1. subsurface sulfur occupying an interstitial position in Rh(100), 1.7 × 10¹⁴ S atoms/cm², most stable position in the 2.15–4.3 Å depth range: RPBE on rescaled rev-vdW-DF2 geometries (remark: the same calculation in rev-vdW-DF2 missed its lab check on pure metals) reaction energy for H2S(g) → S(absorbed) + H2(g) (negative if exothermic) 1.90 eV, energy relative to the adsorbed state S* 4.24 eV
2. As-doped ZnTe (F-43m, 2.8×10²⁰ cm⁻³, 1.56% of Te sites substituted), periodic neutral dopants, pristine r2SCAN+rVV10 cell: r2SCAN meta-GGA (remark: not checked against measurements) Δ(E_VBM − EF) on switching on spin-orbit coupling for the pristine host in the rigid-band approximation (RBA) at the same p-type carrier density 0.095 eV
3. intermediate in the gas-phase exchange of ligands between RhF6 and Zn(C2H5)2 to give Rh(C2H5)F5 and Zn(C2H5)F, quartet, whose only reacting bonds are the old Zn-C and the new Zn-F: ωB97M-V//ωB97X-D3(BJ) (remark: not checked against measurements) enthalpy relative to the separated reactants at 298 K -419.3 kJ/mol
4. wurtzite GaN, Ge-Mn pair (Ge_Ga–Mn_Ga), spin magnetic moments of 4 and 5 μB in charge states +1 and 0, respectively: DD-r2SCAN (remark: such values missed their lab check) energy released on relaxing charge state +1 from the equilibrium geometry of charge state 0 to its own 0.63 eV, S (q = +1, from the q = 0 geometry) 11, effective phonon energy at charge +1, +1/0 configuration coordinate 54 meV, energy released on relaxing charge state 0 from the equilibrium geometry of charge state +1 to its own 0.73 eV, S (q = 0, from the q = +1 geometry) 13, effective phonon energy at charge 0, +1/0 configuration coordinate 53 meV
5. H3PO4-induced splitting of GeH2(OH)-SeGeH3 (GeSe model cluster) at its Ge–Se bond under aqueous conditions, direct reaction in 1 M etchant without forming an adduct, 3 extra explicit solvent waters: r2SCAN-D4/SMD//B3LYP-D4 (remark: this method missed its lab check; no saddle was found, so a constrained structure stands in for it) Gibbs energy of activation Δ‡G at 25 °C referenced to the separated reactants (Ge–O bond making, Ge–Se bond breaking) 73.4 kJ/mol
6. bare Si(111), with adatoms and rest atoms (2×2), one impact of a neutral 50 eV Ar atom, normal incidence, impact parameter 1.28 Å to Si (1.3 Å below the top) and 1.35 Å to another Si (1.8 Å below the top), slab at 0 K, depths below the host's highest atom, negative above it: r2SCAN molecular dynamics (remark: one trajectory, not a mean) depth of the incident particle at 23 fs 0.95 angstrom, depth of the incident particle at 28.8 fs 1.55 angstrom, depth of the incident particle at 58.7 fs 3.78 angstrom, depth of the incident particle at 202 fs 4.75 angstrom, depth of the incident particle at 328 fs 5.42 angstrom, depth of the incident particle at 496 fs 3.65 angstrom
7. SiH2I adsorbed on Ni-terminated δ-Ni2Si(100) (axes b < a < c) precovered with 5.7 CO per nm², 1.05 nm² cell: rev-vdW-DF2 (remark: the layer rearranges into a higher form than its reference, and a lower one may exist) total net Bader charge summed over the adsorbate atoms 0.19 e, change in surface work function after adsorption -0.19 eV, highest unscaled harmonic adsorbate frequency ω_max 2156 cm⁻¹
8. ordered Hf0.5Zr0.5O2 (Pc), W-H pair (W_Hf–H_i), total magnetic moment 1 μB for q = 0 and 2 μB for q = -1, metastable configuration at q = 0: HSE06 hybrid DFT (remark: such values missed their lab check) energy released on relaxing charge state 0 from the equilibrium geometry of charge state -1 to its own 1.09 eV, S (q = 0, from the q = -1 geometry) 24, effective phonon energy at charge 0, 0/-1 configuration coordinate 39 meV, energy released on relaxing charge state -1 from the equilibrium geometry of charge state 0 to its own 1.11 eV, S (q = -1, from the q = 0 geometry) 26, effective phonon energy at charge -1, 0/-1 configuration coordinate 37 meV
9. Al3Sc (Pm-3m), Zr-for-Sc substitution (Zr_Sc), chemical-potential range limited by precipitation of the pure elements or by vacancies forming spontaneously, without other compounds as competing phases: RPBE on r2SCAN geometries (remark: not checked against measurements) dissolution energy of Zr from bulk Zr (Al-rich) -1.90 eV, dissolution energy of Zr from bulk Zr (Sc-rich) -0.15 eV
10. the reaction HfBr4* + SiCl3* → HfBr3* + SiBrCl3* on Si-terminated HfSi(210) (axes b < c < a): optB88-vdW//rev-vdW-DF2 (remark: the same calculation in rev-vdW-DF2 missed its lab check; only an estimate, as no saddle converged; the top lies below the separated reactants or products) reaction barrier referenced to the separately adsorbed reactants 1.65 eV
11. interstitial B diffusion along the (101) twin boundary in MnP-type NiSi: RPBE (remark: not checked against measurements; a path might leave an antisite behind) diffusion barrier along [010] 1.34 eV, diffusion barrier along [-101] 1.34 eV, lowest-direction migration energy relative to bulk 0.55 eV, migration barrier in the easiest direction minus the bulk's, plus the segregation energy -1.36 eV
12. clean RuO2(110) surface, etch step *Ru + *OH + HF(g) → *Ru-F + H2O(g) (HF turning OH into H2O; once the site has reacted with 1 HF), in-plane supercell area: 1.18 nm2: rev-vdW-DF2//r2SCAN+rVV10 (remark: not checked against measurements; a better way to the gas may need less; its electronic state is in doubt; no saddle was found; r2SCAN+rVV10's magnetism here may be an artefact; the barrier from the intact adsorbed state is unknown) overall barrier including desorption (largest rise from any state to a later one) 2.21 eV